- BiAlO3 (R-3): r²SCAN+D3(BJ) mass density 6.689 g/cm3, mean nearest-neighbour distance 1.930 Å, length of lattice vector a 4.973 Å, lattice parameter c 19.75 Å, mean bond length between the Al site and its 6 nearest neighbours 1.894 Å; vs observed: BiAlO3 (perovskite, R3c): density = 8.201 g/cm³ (from unit-cell volume)
- SrCa5S2Se4 (C2/m): DFT-r2SCAN mass density 3.575 g/cm3, mean nearest-neighbour distance 2.925 Å, length of lattice vector a 7.241 Å, b lattice parameter 12.55 Å, lattice parameter c 7.240 Å, conventional unit cell angle β 109.4 °